monoclinic Ru2Co3 [No. 12], (100) face, 7.2 Å thick film | r2SCAN+rVV10 | workfunction 4.70 eV